Computed values

[PET-OMat-S (machine-learned potential)] ZrW2C in P6_3/mmc: Voigt–Reuss–Hill shear modulus = 66.43 GPa, VRH Young's modulus = 179.2 GPa, single-crystal elastic constant C11 = 314.8 GPa, single-crystal elastic constant C12 = 147.6 GPa, single-crystal elastic constant C13 = 121.7 GPa, single-crystal elastic constant C33 = 363.7 GPa
[MACE-MPA-0 (machine-learned potential)] LiAgB2Se4 in I-4: Voigt–Reuss–Hill shear modulus = 21.80 GPa, VRH Young's modulus = 58.76 GPa, single-crystal elastic constant C11 = 99.22 GPa, single-crystal elastic constant C12 = 51.39 GPa, single-crystal elastic constant C13 = 55.46 GPa, single-crystal elastic constant C33 = 67.67 GPa
[DFT-PBEsol] LaSnSbO6 in P312: Voigt–Reuss–Hill shear modulus = 55.06 GPa, VRH Young's modulus = 145.5 GPa, single-crystal elastic constant C11 = 247.1 GPa, single-crystal elastic constant C12 = 125.7 GPa, single-crystal elastic constant C13 = 92.67 GPa
[PET-OMat-S (machine-learned potential)] YAuSi in P-62m: Voigt–Reuss–Hill shear modulus = 41.93 GPa, VRH Young's modulus = 110.0 GPa, single-crystal elastic constant C11 = 141.1 GPa, single-crystal elastic constant C12 = 61.62 GPa, single-crystal elastic constant C13 = 81.72 GPa, single-crystal elastic constant C33 = 145.8 GPa
[MACE-MPA-0 (machine-learned potential)] Be5STe4 in R3m: Voigt–Reuss–Hill shear modulus = 33.72 GPa, VRH Young's modulus = 85.74 GPa, single-crystal elastic constant C11 = 110.1 GPa, single-crystal elastic constant C12 = 44.14 GPa, single-crystal elastic constant C13 = 29.76 GPa, single-crystal elastic constant C33 = 135.1 GPa
[PET-OMat-S (machine-learned potential)] Ru2CuPtO8 in Immm: Voigt–Reuss–Hill shear modulus = 82.30 GPa, VRH Young's modulus = 217.4 GPa, VRH Poisson's ratio = 0.321, polycrystalline longitudinal sound velocity = 6.404 km s⁻¹, shear sound speed (polycrystalline) = 3.289 km s⁻¹, Debye characteristic temperature from elastic data = 497.6 K
[MACE-MPA-0 (machine-learned potential)] TaZn6Al in P4/mmm: Voigt–Reuss–Hill shear modulus = 35.25 GPa, VRH Young's modulus = 94.52 GPa, single-crystal elastic constant C11 = 148.0 GPa, single-crystal elastic constant C12 = 86.77 GPa, single-crystal elastic constant C13 = 72.95 GPa, single-crystal elastic constant C33 = 132.3 GPa
[DFT-PBEsol] Cu2HgGeS2Se2 in Fmm2: Voigt–Reuss–Hill shear modulus = 25.79 GPa, VRH Young's modulus = 69.11 GPa, VRH Poisson's ratio = 0.340, polycrystalline longitudinal sound velocity = 4.164 km s⁻¹, shear sound speed (polycrystalline) = 2.050 km s⁻¹, Debye characteristic temperature from elastic data = 248.2 K
[DFT-PBEsol] Cd2HgZn3Se6 in P3m1: Voigt–Reuss–Hill shear modulus = 19.80 GPa, VRH Young's modulus = 53.19 GPa, single-crystal elastic constant C11 = 81.74 GPa, single-crystal elastic constant C12 = 44.10 GPa, single-crystal elastic constant C13 = 38.97 GPa
[PET-OMat-S (machine-learned potential)] Ti3PtB4 in Pmmm: Voigt–Reuss–Hill shear modulus = 162.4 GPa, VRH Young's modulus = 392.0 GPa, VRH Poisson's ratio = 0.207, polycrystalline longitudinal sound velocity = 7.572 km s⁻¹, shear sound speed (polycrystalline) = 4.601 km s⁻¹, Debye characteristic temperature from elastic data = 694.8 K
[PET-MAD-S 1.6 (machine-learned potential)] AgCu2InSe4 in I-42m: Voigt–Reuss–Hill shear modulus = 10.98 GPa, VRH Young's modulus = 31.05 GPa, single-crystal elastic constant C11 = 68.76 GPa, single-crystal elastic constant C12 = 53.12 GPa, single-crystal elastic constant C13 = 56.82 GPa, single-crystal elastic constant C33 = 67.89 GPa
[PET-MAD-S 1.6 (machine-learned potential)] WAu2Ag in P4/mmm: Voigt–Reuss–Hill shear modulus = 40.68 GPa, VRH Young's modulus = 111.4 GPa, single-crystal elastic constant C11 = 214.7 GPa, single-crystal elastic constant C12 = 91.09 GPa, single-crystal elastic constant C13 = 122.1 GPa, single-crystal elastic constant C33 = 180.5 GPa